Calculated properties

the first intermediate in the aqueous cleavage of the W-O bond of WO2(OH)-OWO2OH (a cluster model of WO3) by two HF, 3 further explicit waters, etchant at 1 mol/L, its parts already together, a path on which the metal first binds the new group; at this point: with the bond whole and a new group other than water on the metal by ωB97M-V/SMD//B3LYP-D4 → Wiberg bond order (WBO) of the tungsten–oxygen bond to the leaving group 0.89